{"formula": "Au2InGa2", "case": "(0001) slab, about 13 Å thick, orientation given in the ordered crystal's axes, with germanium in place of the outermost gallium", "xc": "LDA", "DOS near EF (about ±0.2 eV) [states/eV per atom]": 0.450}
{"formula": "alpha-TiCl3", "sg": "R-3, no. 148", "xc": "rev-vdW-DF2", "DOS near EF (about ±0.2 eV) [states/eV per atom]": 0.680, "spin polarization near EF [%]": 99.88, "maximum spin magnetic moment on a single atom [Bohr magnetons]": 0.834}